Simulation summary

MS-B86bl gives the (001) surface of CaLa2Ni4Ga2 in C2/m (8.0 Å film) a density of states within about 0.2 eV of the Fermi level of 0.622 states/eV per atom.

LDA predicts that the (100) surface of NbPd4 in I4/m (6.2 Å film) has a density of states within about 0.2 eV of the Fermi level of 0.951 states/eV per atom.

r2SCAN gives orthorhombic EuNiSi₂ in Cmcm, no. 63 (remark: not the ground state) a density of states within about 0.2 eV of the Fermi level of 1.114 states/eV per atom, a spin polarisation near the Fermi level of 64.08 % and a largest spin moment on one atom of 6.684 μB.

HSE06 gives a (101̄1) slab of rhombohedral Cu₇In₆ in R3̄m, no. 166 (13.3 Å slab) a density of states within about 0.2 eV of the Fermi level of 0.238 states/eV per atom.

PBEsol gives a (112̄0) slab of rhombohedral Ag₆Cu in R3̄m, no. 166 (4.3 Å slab) (remark: doubtful) a density of states within about 0.2 eV of the Fermi level of 0.387 states/eV per atom.

HSE06 predicts that the (110) surface of TiPt2Al in P4/mmm (4.0 Å film) has a density of states within about 0.2 eV of the Fermi level of 0.471 states/eV per atom.

HSE06 predicts that a (110) slab of tetragonal Fe₂Al in I4/mmm, no. 139 (10.1 Å slab) has a density of states within about 0.2 eV of the Fermi level of 0.268 states/eV per atom, a spin polarisation near the Fermi level of -7.60 % and a largest spin moment on one atom of 3.074 μB.

HSE12+SOC gives a (100) slab of orthorhombic VIr₅ in Cmmm, no. 65 (7.6 Å slab) a density of states within about 0.2 eV of the Fermi level of 0.649 states/eV per atom.

HSE06 predicts that a (100) slab of tetragonal BaRuIrGe₂ in I4̄m2, no. 119 (4.3 Å slab) (remark: doubtful) has a density of states within about 0.2 eV of the Fermi level of 0.650 states/eV per atom.

AM05 predicts that a (111) slab of L12 Co₃Pd (8.3 Å slab) has a density of states within about 0.2 eV of the Fermi level of 1.083 states/eV per atom, a spin polarisation near the Fermi level of -72.83 % and a largest spin moment on one atom of 1.813 μB.

r2SCAN gives a (101) slab of tetragonal Ti₄Rh₅Al in P4/mmm, no. 123 (11.5 Å slab) a density of states within about 0.2 eV of the Fermi level of 0.661 states/eV per atom.

r2SCAN+rVV10 gives Mg4In3Ga in P4/mmm a density of states within about 0.2 eV of the Fermi level of 0.337 states/eV per atom.

PBEsol predicts that orthorhombic Hf₂Co₂Zn in Immm, no. 71 has a density of states within about 0.2 eV of the Fermi level of 0.858 states/eV per atom, a shear modulus (Hill average) of 53.06 GPa, a Young's modulus (Hill average) of 144.0 GPa, a Poisson's ratio (Hill average) of 0.357, a longitudinal speed of sound in a polycrystal of 4.458 km/s and a transverse speed of sound in a polycrystal of 2.104 km/s.

vdW-DF-cx gives GaSnTe in R-3m a density of states within about 0.2 eV of the Fermi level of 0.118 states/eV per atom.

N12 predicts that a (110) slab of tetragonal HfZr₂Ti₂N₅ in I4mm, no. 107 (4.4 Å slab) has a density of states within about 0.2 eV of the Fermi level of 0.531 states/eV per atom.

r2SCAN+SOC predicts that a (010) slab of orthorhombic Pt₆Cu₅Al in Cmmm, no. 65 (5.9 Å slab) has a density of states within about 0.2 eV of the Fermi level of 0.669 states/eV per atom.

HSE06 predicts that a (112̄0) slab of rhombohedral Fe₂CoNi in R3m, no. 160 (4.9 Å slab) (remark: doubtful: the cells may differ in a second way, such as a distortion that only some of them made, so their differences needn't come from the stated change) has a density of states within about 0.2 eV of the Fermi level of 0.247 states/eV per atom and a spin polarisation near the Fermi level of -10.23 %.

HSE06 gives a (100) slab of tetragonal LaSnSe in I4/mmm, no. 139 (8.4 Å slab) a density of states within about 0.2 eV of the Fermi level of 0.386 states/eV per atom.

PBEsol gives a slab cut parallel to the (101̄0) plane of CrGe (chromium monogermanide) (thickness of about 12 Å, with substitution of the outermost Ge by Sn) a density of states within about 0.2 eV of the Fermi level of 0.935 states/eV per atom, a spin polarisation near the Fermi level of 3.11 % and a largest spin moment on one atom of 0.207 μB.

r2SCAN predicts that a (110) slab of cubic RhNiAl₂ in Fm3̄m, no. 225 (12.4 Å slab) has a density of states within about 0.2 eV of the Fermi level of 0.489 states/eV per atom.

GAM gives a (010) slab of monoclinic Ni₃Sn₂Sb₂ in Cm, no. 8 (10.1 Å slab) a density of states within about 0.2 eV of the Fermi level of 0.540 states/eV per atom.

HSE06 predicts that tetragonal PdNi₄Cu₄ in I4/mmm, no. 139 has a density of states within about 0.2 eV of the Fermi level of 0.358 states/eV per atom, a spin polarisation near the Fermi level of -34.94 % and a largest spin moment on one atom of 0.761 μB.

BEEF-vdW predicts that a (101) slab of tetragonal Ti₅AlSb₂ in I4/mcm, no. 140 (9.2 Å slab) has a density of states within about 0.2 eV of the Fermi level of 1.255 states/eV per atom.

BEEF-vdW gives the (110) surface of Ti4Ag3 in I4/mmm (10.2 Å film) a density of states within about 0.2 eV of the Fermi level of 1.245 states/eV per atom.

PBEsol gives a (010) slab of monoclinic Ca₃Pd₄Sn₂ in C2/m, no. 12 (9.0 Å slab) (remark: doubtful) a density of states within about 0.2 eV of the Fermi level of 0.620 states/eV per atom.

HSE03 gives the (001) surface of Zr3Ti2N5 in I4/mmm (11.1 Å film) (remark: doubtful) a density of states within about 0.2 eV of the Fermi level of 0.385 states/eV per atom.

HSE06 gives a (112̄0) slab of rhombohedral Sc₂SeS in R3m, no. 160 (9.1 Å slab) a density of states within about 0.2 eV of the Fermi level of 0.397 states/eV per atom.

r2SCAN predicts that a (010) slab of monoclinic FePd₂Ni₆ in C2/m, no. 12 (5.3 Å slab) has a density of states within about 0.2 eV of the Fermi level of 1.067 states/eV per atom, a spin polarisation near the Fermi level of -73.62 % and a largest spin moment on one atom of 3.424 μB.

HSE06 predicts that a (101) slab of tetragonal PdFeOTe in P4/nmm, no. 129 (7.0 Å slab) has a density of states within about 0.2 eV of the Fermi level of 0.279 states/eV per atom, a spin polarisation near the Fermi level of -1.42 % and a largest spin moment on one atom of 3.684 μB.

r2SCAN+SOC gives tetragonal Mg₂LaPt₂ in I4/mmm, no. 139 a density of states within about 0.2 eV of the Fermi level of 0.432 states/eV per atom.

HSE06 predicts that a (101̄1) slab of rhombohedral Ta₆Ni₇ in R3̄m, no. 166 (8.2 Å slab) has a density of states within about 0.2 eV of the Fermi level of 0.676 states/eV per atom.

HSE06 predicts that a (110) slab of tetragonal AuAg₄ in I4/mmm, no. 139 (8.1 Å slab) (remark: doubtful) has a density of states within about 0.2 eV of the Fermi level of 0.263 states/eV per atom.